PdScLiGe (space group F-43m) by GGA-PBEsol => formation energy -0.81 eV/atom
Ag2Sr2Ge (space group C2/c) by OFR2 => mean density of states in a window of roughly ±0.2 eV centred on EF 0.237 states/eV per atom
BaCa2MgSi2O8 (space group P-3) by MACE-MPA-0 (machine-learned potential) => formation energy -3.14 eV/atom
LuHOS (space group P21/m) by LAK (remark: doubtful: it includes the strain energy of another functional's geometry) => formation energy -2.26 eV/atom
(101)-oriented beta-Ni4Mo surface, d_slab = 11.9 Å by r2SCAN+SOC => mean density of states in a window of roughly ±0.2 eV centred on EF 0.965 states/eV per atom
InSb3S2Te4 (space group P1), isolated sheet, 2 layers thick by rVV10 => calculated band gap 0.33 eV
rhombohedral NaN3, nitrogen-site carbon (4-fold site), 1 out of 39 by GGA-PBEsol => substitutional energy 3.09 eV
SrMg2H6 (space group P4/mmm), neutral Mg vacancy, 72-atom cell by N12 (remark: doubtful: the moment doesn't fit the electron count, so bands are partly filled on this k-mesh) => net magnetic moment of the simulation cell (spin only) 0.889 μB, largest atomic spin magnetic moment 0.229 μB
(001)-oriented SrRbCl3 surface (space group Pnma), d_slab = 15.2 Å by r2SCAN+SOC => electron affinity χ 1.60 eV
Ag2BaGe2 (space group I4/mmm), germanium-site gallium, dopant: Ga, 25% by r²SCAN => mean density of states in a window of roughly ±0.4 eV centred on EF 0.367 states/eV per atom
(001)-oriented Rh2Cr surface (space group I41/amd), d_slab = 22.6 Å by GGA-PBEsol => mean density of states in a window of roughly ±0.2 eV centred on EF 1.048 states/eV per atom, spin polarisation in the vicinity of the Fermi level 38.97 %, largest atomic spin magnetic moment 2.686 μB
PtFeSc2, film with its surfaces parallel to the (110) planes, ~11 Å thick, outermost Fe replaced by Cu by HSE => calculated band gap 0.00 eV